Simulation summary

When Zr adatom on free-standing 1H-MoS₂ monolayer with a MoS_6 vacancy, one Mo removed with all six nearest S is calculated with HSE06+rVV10 on r2SCAN+rVV10 geometries (remark: the same calculation in r2SCAN+rVV10 missed its lab check; the empty opening is metastable), the binding energy (at its deepest site, against the free atom, positive if bound) is 8.59 eV and the energy relative to an adatom on the pristine sheet (at its deepest site) is -5.46 eV. When the reaction CH2C* → CH2* + C* on Si-terminated TiSi(210) (axes b < c < a) is calculated with harmonic transition-state theory on r2SCAN+rVV10//rev-vdW-DF2 (remark: the same calculation in rev-vdW-DF2 missed its lab check on barriers; the surface itself rearranges), the log10 of the backward rate constant in s⁻¹ (300 °C, per site at unit coverages) is 1.6.